| Compound | Space group | Theory | Net magnetic moment [μB per atom] |
|---|---|---|---|
| CrK2O4 | Pnma | r2SCAN+rVV10 | 0.00 |
| O2SY2 | P6_3/mmc | r2SCAN meta-GGA | 0.00 |